Within PBE0-D3(BJ)//ωB97X-D3(BJ), an intermediate in the gas-phase oxidative addition of HI to Mo(CO)5 to give MoHI(CO)5 (spin multiplicity 1, containing both the breaking and the forming bonds) (remark: not checked against measurements) is found to have an enthalpy at 298 K relative to the separated reactants of -67.3 kJ/mol.

Within rev-vdW-DF2, subsurface interstitial N under the W(110) surface (the most weakly bound atom of an adsorbed layer of 5.3 N atoms/nm² (3 per cell), with the others left on the surface, most stable site up to 2.15 Å deep) is found to have a height of N above the clean surface's top atoms of -0.82 Å, a distance from N to the nearest W of 1.93 Å, a distance from N to the nearest other N of the layer of 2.88 Å and a Bader charge of N of -1.48 e.